First-principles data

crystal  case  functional  remark  E$_{B}$(Cl 2p3/2) (adsorbate-free surface E$_{vac}$ = 0, calibrated to one experimental line) [eV]
a-HfO$_{2}$ functionalized with OH at 6.7 groups/nm²  Cl atom (bonded to Al; accepting an H bond from O) of intact adsorbed AlMeCl2, adsorbate coverage of 0.84 per nm²  HSE06 ΔSCF on r²SCAN+rVV10 geometries  its lab check passed, but had no case like this; one small patch, and a learned potential made the glass; partly dissociated, with a bond stretched by over 18%  203.00